First-principles data

1. Cu-Rh-Co-Al compound Cu2RhCoAl4 (P4/mmm, tetragonal): RPBE (remark: doubtful) near-Fermi-level density of states (DOS, window half-width ≈ 0.2 eV) 0.405 states/eV per atom
2. Ge7Si (P3m1), +0.5% biaxial strain in the (0001) plane: Tersoff (force field) V/N 22.5 Å³/atom
3. ordered Mg0.125Hg0.125Zn0.75S (P3m1, trigonal): PET-MAD-S 1.6 (machine-learned potential) bulk modulus K 69 GPa
4. ordered Ge0.5Si0.5O2 (P21, monoclinic): MACE-MPA-0 (machine-learned potential) V/N 15.9 Å³/atom
5. manganese aluminum germanide Mn6AlGe (P4/mmm, tetragonal): GGA-PBEsol (remark: not the ground state) magnetic moment 1.26 μ_B/atom
6. Ga4AsN3 (P-43m): GGA-PBEsol a-axis lattice constant 4.799 Å, D_calc 5.947 g/cm^3, average nearest-neighbor distance 2.053 Å
7. WSe3 (P6/mmm), at 8 GPa: r²SCAN a-axis lattice constant 9.185 Å, lattice constant c 4.758 Å, D_calc 6.030 g/cm^3, average nearest-neighbor distance 2.397 Å, avg. NN distance at the Se site (2 neighbors) 2.403 Å
8. SrPbBi4O8 (Amm2): HSE06 calculated min. direct gap 2.250 eV